{"formula": "ZnSnWO6", "sg": "Pbcn", "xc": "r²SCANh", "theoretical bandgap [eV]": 4.51}
{"formula": "Ga3Cu5", "sg": "Pmm2", "xc": "PBEsol", "theoretical bandgap [eV]": 0.00}
{"formula": "NiMo5P2", "sg": "C2", "xc": "r²SCAN+rVV10", "theoretical bandgap [eV]": 0.00}
{"formula": "TaSnCu2Te5", "sg": "P-4", "xc": "r²SCAN+rVV10", "theoretical bandgap [eV]": 0.00}
{"formula": "Cd4MnTeSe4", "sg": "I-4", "xc": "HSE06", "theoretical bandgap [eV]": 1.48}
{"formula": "WBi2O7", "sg": "Pca21", "xc": "r²SCAN+rVV10", "theoretical bandgap [eV]": 2.12}
{"formula": "magnesium orthovanadate", "sg": "Cmce", "xc": "HSE06", "theoretical bandgap [eV]": 4.96, "experiment": "optical gap = 3.85 eV (fundamental absorption boundary, optical absorption)"}
{"formula": "CaCO3", "sg": "Cmcm", "xc": "an optimally tuned hybrid", "theoretical bandgap [eV]": 8.18}
{"formula": "TiPtF7", "sg": "Ama2", "xc": "HSE06+D3", "theoretical bandgap [eV]": 3.20}
{"formula": "tetragonal V2MnO4", "sg": "I41/amd", "xc": "r2SCAN", "theoretical bandgap [eV]": 0.52}
{"formula": "NbCrYO7", "sg": "P21/c", "xc": "r²SCAN+rVV10", "theoretical bandgap [eV]": 2.97}
{"formula": "Al4Mo3B2", "sg": "P2/c", "xc": "r2SCAN", "theoretical bandgap [eV]": 0.00}